DFT results

wurtzite GaN with Ca on 16.7% of the cation sites and Si on 16.7% of the cation sites, (0001) film at +2% biaxial strain, one quasi-random Ga32Ca8Si8N48 cell, uniform polarization reversal through the layered hexagonal structure
functional: r²SCAN+rVV10
remark: not checked against measurements
barrier height for polarization switching: 430.1 meV per formula unit
relative energy of the reversed state (initial state = 0, dopants not redistributed): 2.1 meV per formula unit
Ps = ΔP/2 along the c axis: 119.8 μC/cm²